Task: estimate the DFT (r2SCAN) result for an O atom (bonded to 1 In, 1 Ga and 2 Zn; 3.47 Å from the defect) at interstitial H (charge -1; as a hydroxyl; nearest metals Ga at 2.4 Å, Ga at 2.5 Å, Zn at 2.5 Å, Ga at 2.8 Å and In at 2.8 Å) in non-crystalline InGaZnO₄ formed by cooling at 3 kelvin per picosecond (remark: not checked against measurements; a learned potential made the glass; the structure isn't a minimum in HSE06; metals trap two of the electrons, and in HSE06 such forms are almost never as stable as charge +1; includes a lasting rearrangement of the glass; without the cell's charged background, about 0.2 eV higher per unit of positive charge; with the core hole its sign may differ).
Answer: initial-state O 1s binding-energy shift (relative to its element's mean in the defect-free film) 0.10 eV and initial-state O 1s binding-energy shift (relative to the same atom without the defect) -0.53 eV

Task: estimate the DFT (r2SCAN) result for an O vacancy holding one H (charge -1; with two electrons trapped on metals) in amorphous oxide with a metal composition of In:Ga:Zn = 3:1:2 (remark: not checked against measurements; a learned potential made the glass; without the cell's charged background, about 0.2 eV higher per unit of positive charge; with the core hole its sign may differ; most sites may ionize in a larger cell; some sites include a lasting rearrangement of the glass; most sites are probably less stable than at charge +1).
Answer: initial-state O 1s binding-energy shift (averaged over the O within 4 Å of the defect, relative to the same atoms without it, mean over 10 sites) -0.05 eV, initial-state O 1s binding-energy shift (averaged over the O within 4 Å of the defect, relative to the same atoms without it, lowest of 10 sites) -0.22 eV and initial-state O 1s binding-energy shift (averaged over the O within 4 Å of the defect, relative to the same atoms without it, highest of 10 sites) 0.12 eV

Task: estimate the DFT (r2SCAN) result for an O atom (bonded to 2 In and 2 Zn; 2.68 Å from the defect) at an O vacancy holding one H (charge +1; as H on metal; the missing O was bonded to 1 In, 1 Ga and 2 Zn; nearest metals In at 1.9 Å, Zn at 2.0 Å, Zn at 2.1 Å, Ga at 2.2 Å and Ga at 3.6 Å) in amorphous oxide with a metal composition of In:Ga:Zn = 2:1:1 (remark: not checked against measurements; a learned potential made the glass; without the cell's charged background, about 0.2 eV higher per unit of positive charge; with the core hole its sign may differ).
Answer: initial-state O 1s binding-energy shift (relative to its element's mean in the defect-free film) -0.31 eV and initial-state O 1s binding-energy shift (relative to the same atom without the defect) -0.12 eV

Q: What does DFT (r2SCAN) give for an O atom (bonded to 1 In, 1 Ga and 1 Zn; 3.55 Å from the defect) at an O vacancy (charge 0; the missing O was bonded to 2 In and 1 Ga; nearest metals Ga at 1.4 Å, In at 1.8 Å, In at 2.3 Å, Zn at 2.7 Å and Zn at 3.4 Å) in amorphous oxide with a metal composition of In:Ga:Zn = 4:2:3 (remark: not checked against measurements; a learned potential made the glass; with the core hole its sign may differ)?
A: The initial-state O 1s binding-energy shift (relative to its element's mean in the defect-free film) is 0.12 eV and the initial-state O 1s binding-energy shift (relative to the same atom without the defect) is -0.03 eV.

Q: What does DFT (r2SCAN) give for an O atom (bonded to 3 In and 1 Ga; 2.70 Å from the defect) at an O vacancy holding one H (charge -1; as H on metal; the missing O was bonded to 3 In and 1 Ga; nearest metals Ga at 1.6 Å, In at 2.3 Å, In at 2.6 Å, In at 3.0 Å and In at 3.6 Å) in indium gallium oxide (amorphous, 3 In per 1 Ga) (remark: not checked against measurements; a learned potential made the glass; it may ionize in a larger cell; metals trap two of the electrons, and in HSE06 such forms are almost never as stable as charge +1; without the cell's charged background, about 0.2 eV higher per unit of positive charge; with the core hole its sign may differ)?
A: The initial-state O 1s binding-energy shift (relative to its element's mean in the defect-free film) is 0.39 eV and the initial-state O 1s binding-energy shift (relative to the same atom without the defect) is 0.07 eV.

Q: What does DFT (r2SCAN) give for an O atom (of a hydroxyl; neighbours Zn at 2.02 Å (which has 4 O), In at 2.16 Å (5 O), In at 2.34 Å (6 O); H at 1.010 Å; 1.01 Å from the defect) at interstitial H (charge +1; as a hydroxyl; nearest metals Zn at 2.4 Å, Zn at 2.6 Å, Zn at 2.6 Å, In at 2.7 Å and In at 2.8 Å) in indium zinc oxide (amorphous, 1 In per 2 Zn) (remark: not checked against measurements; a learned potential made the glass; without the cell's charged background, about 0.2 eV higher per unit of positive charge; with the core hole its sign may differ)?
A: The initial-state O 1s binding-energy shift (relative to its element's mean in the defect-free film) is 0.89 eV and the initial-state O 1s binding-energy shift (relative to the same atom without the defect) is 1.04 eV.

Q: What does DFT (r2SCAN) give for an O atom (bonded to 4 In; 3.44 Å from the defect) at interstitial H (charge -1; as a hydroxyl; nearest metals Zn at 2.5 Å, In at 2.6 Å, In at 2.7 Å, In at 3.4 Å and In at 3.6 Å) in amorphous oxide with a metal composition of In:Ga:Zn = 10:1:1 (remark: not checked against measurements; a learned potential made the glass; it may ionize in a larger cell; metals trap two of the electrons, and in HSE06 such forms are almost never as stable as charge +1; includes a lasting rearrangement of the glass; without the cell's charged background, about 0.2 eV higher per unit of positive charge; with the core hole its sign may differ)?
A: The initial-state O 1s binding-energy shift (relative to its element's mean in the defect-free film) is -0.19 eV and the initial-state O 1s binding-energy shift (relative to the same atom without the defect) is 0.01 eV.

Task: estimate the DFT (r2SCAN) result for an O atom (bonded to 2 Ga and 1 Zn; 3.49 Å from the defect) at interstitial H (charge -1; as a hydroxyl; nearest metals Ga at 2.4 Å, Zn at 2.6 Å, In at 2.8 Å, In at 2.9 Å and Ga at 3.2 Å) in amorphous oxide with a metal composition of In:Ga:Zn = 1:4:1 (remark: not checked against measurements; a learned potential made the glass; metals trap two of the electrons, and in HSE06 such forms are almost never as stable as charge +1; without the cell's charged background, about 0.2 eV higher per unit of positive charge; with the core hole its sign may differ).
Answer: initial-state O 1s binding-energy shift (relative to its element's mean in the defect-free film) 0.53 eV and initial-state O 1s binding-energy shift (relative to the same atom without the defect) -0.22 eV

Task: estimate the DFT (r2SCAN) result for an O atom (bonded to 1 In and 3 Zn; 2.83 Å from the defect) at interstitial H (charge -1; as H on metal; nearest metals In at 1.8 Å, Zn at 2.1 Å, In at 2.6 Å, Zn at 2.8 Å and In at 3.0 Å) in amorphous oxide with a metal composition of In:Ga:Zn = 4:1:1 (remark: not checked against measurements; a learned potential made the glass; usually not the lowest form at this charge; without the cell's charged background, about 0.2 eV higher per unit of positive charge; with the core hole its sign may differ).
Answer: initial-state O 1s binding-energy shift (relative to its element's mean in the defect-free film) 0.19 eV and initial-state O 1s binding-energy shift (relative to the same atom without the defect) -0.25 eV

Task: estimate the DFT (r2SCAN) result for an O atom (bonded to 2 In and 1 Ga; 3.67 Å from the defect) at an O vacancy (charge +2; the missing O was bonded to 1 In and 2 Ga; nearest metals Ga at 2.1 Å, In at 2.4 Å, Ga at 2.5 Å, Ga at 3.2 Å and Ga at 3.4 Å) in amorphous In-Ga-Zn oxide (In:Ga:Zn = 1:2:1) (remark: not checked against measurements; a learned potential made the glass; without the cell's charged background, about 0.2 eV higher per unit of positive charge; with the core hole its sign may differ).
Answer: initial-state O 1s binding-energy shift (relative to its element's mean in the defect-free film) -0.24 eV and initial-state O 1s binding-energy shift (relative to the same atom without the defect) 0.07 eV

Task: estimate the DFT (r2SCAN) result for an O atom (bonded to 1 In and 2 Ga; 2.90 Å from the defect) at an O vacancy (charge +2; the missing O was bonded to 2 In and 1 Ga; nearest metals In at 2.1 Å, Ga at 2.5 Å, In at 2.6 Å, In at 3.2 Å and In at 3.3 Å) in indium gallium oxide (amorphous, 1 In per 1 Ga) (remark: not checked against measurements; a learned potential made the glass; includes a lasting rearrangement of the glass; without the cell's charged background, about 0.2 eV higher per unit of positive charge; with the core hole its sign may differ).
Answer: initial-state O 1s binding-energy shift (relative to its element's mean in the defect-free film) 0.30 eV and initial-state O 1s binding-energy shift (relative to the same atom without the defect) 0.30 eV

Q: What does DFT (r2SCAN) give for an O atom (bonded to 3 In and 1 Zn; 3.24 Å from the defect) at an O vacancy holding one H (charge +1; as H on metal; the missing O was bonded to 1 In and 3 Zn; nearest metals Zn at 2.0 Å, Zn at 2.1 Å, Zn at 2.4 Å, In at 2.5 Å and In at 3.0 Å) in amorphous oxide with a metal composition of In:Ga:Zn = 3:1:1 (remark: not checked against measurements; a learned potential made the glass; without the cell's charged background, about 0.2 eV higher per unit of positive charge; with the core hole its sign may differ)?
A: The initial-state O 1s binding-energy shift (relative to its element's mean in the defect-free film) is 0.27 eV and the initial-state O 1s binding-energy shift (relative to the same atom without the defect) is 0.14 eV.

Task: estimate the DFT (r2SCAN) result for an O atom (bonded to 2 Ga and 1 Zn; 3.31 Å from the defect) at interstitial H (charge +1; as a hydroxyl; nearest metals Zn at 2.4 Å, Zn at 2.5 Å, In at 2.6 Å, Ga at 2.6 Å and In at 2.7 Å) in amorphous oxide with a metal composition of In:Ga:Zn = 1:3:2 (remark: not checked against measurements; a learned potential made the glass; without the cell's charged background, about 0.2 eV higher per unit of positive charge; with the core hole its sign may differ).
Answer: initial-state O 1s binding-energy shift (relative to its element's mean in the defect-free film) 0.28 eV and initial-state O 1s binding-energy shift (relative to the same atom without the defect) 0.17 eV

Task: estimate the DFT (r2SCAN) result for an O atom (bonded to 1 In, 1 Ga and 1 Zn; 3.97 Å from the defect) at interstitial H (charge -1; as H on metal; nearest metals In at 2.0 Å, Ga at 2.1 Å, In at 2.2 Å, Ga at 2.6 Å and Ga at 3.0 Å) in amorphous oxide with a metal composition of In:Ga:Zn = 2:2:1 (remark: not checked against measurements; a learned potential made the glass; usually not the lowest form at this charge; without the cell's charged background, about 0.2 eV higher per unit of positive charge; with the core hole its sign may differ).
Answer: initial-state O 1s binding-energy shift (relative to its element's mean in the defect-free film) -0.48 eV and initial-state O 1s binding-energy shift (relative to the same atom without the defect) -0.24 eV

Task: estimate the DFT (r2SCAN) result for an O atom (bonded to 2 In and 2 Ga; 3.22 Å from the defect) at interstitial H (charge +1; as a hydroxyl; nearest metals In at 2.4 Å, In at 2.6 Å, In at 2.7 Å, In at 2.7 Å and Ga at 2.9 Å) in amorphous In-Ga oxide (In:Ga = 2:1) (remark: not checked against measurements; a learned potential made the glass; without the cell's charged background, about 0.2 eV higher per unit of positive charge; with the core hole its sign may differ).
Answer: initial-state O 1s binding-energy shift (relative to its element's mean in the defect-free film) 0.10 eV and initial-state O 1s binding-energy shift (relative to the same atom without the defect) 0.22 eV

Task: estimate the DFT (r2SCAN) result for an O atom (bonded to 2 In and 1 Zn; to 3 In and 1 Zn without the defect; 2.95 Å from the defect) at an O vacancy (charge +2; the missing O was bonded to 1 In and 2 Zn; nearest metals Zn at 2.2 Å, Zn at 2.3 Å, In at 2.4 Å, Zn at 3.1 Å and In at 3.1 Å) in amorphous oxide with a metal composition of In:Ga:Zn = 2:1:3 (remark: not checked against measurements; a learned potential made the glass; without the cell's charged background, about 0.2 eV higher per unit of positive charge; with the core hole its sign may differ).
Answer: initial-state O 1s binding-energy shift (relative to its element's mean in the defect-free film) 0.48 eV and initial-state O 1s binding-energy shift (relative to the same atom without the defect) 0.25 eV